Computed values

Sc6Ru4FeCo in Pmmm (1 + 1 superlattice) was studied in GGA-PBEsol, where its mean separation ⟨d⟩ between iron and its 8 closest neighbors equals 2.745 Å.